First-principles data

Calculations on the Rb-Ba-Au compound Rb₂BaAu₄ (Immm) (face: (0 0 1), rich: Au) with r2SCAN meta-GGA yield a surface energy of the most stable (001) termination in the Au-rich limit of 0.11 J m-2 and an electron work function of the energetically most favourable (001) termination at the gold-rich extreme of 1.58 eV.